DFT results

When the reaction cyclo[CCHCHCHCCHCHCH]* → CHCHCCHCHCHCCH* on Rh(100) is calculated with r2SCAN+rVV10//rev-vdW-DF2 (remark: not checked against measurements), the reaction energy (each species adsorbed separately) is -1.43 eV.
We ran r2SCAN+rVV10//rev-vdW-DF2 on acac* + CH3OH* → Hacac* + CH3O* on Ir(100) (Hacac: acetylacetone (enol), acac: acetylacetonate) (remark: not checked against measurements) and found that its reaction energy (each species adsorbed separately) is -0.42 eV.
We ran r2SCAN+rVV10//rev-vdW-DF2 on the reaction Al(CH3CH(CH2)CH3)2(Cp)* → Al(CH3CH(CH2)CH3)(Cp)* + CH3CH(CH2)CH3* on Al-terminated Ni2Al3(10-11) (remark: this method puts whole depositions too far uphill; an adsorbate's ring lies on the surface, and has nearly left its metal) and found that its reaction energy (each species adsorbed separately) is -0.35 eV.
We ran rev-vdW-DF2 on AlHI* → AlH* + I* on η2-CuAl(001) (Al/Cu-terminated, axis convention b < c < a) (remark: this method puts whole depositions too far uphill) and found that its reaction energy (each species adsorbed separately) is -0.19 eV.